DD-RSH-CAM gives Oᵢ in GeAsSe (Pnna) (remark: the guest may have taken a host atom's site) a dNN(O–Ge) at q = +2 of 1.77 angstrom.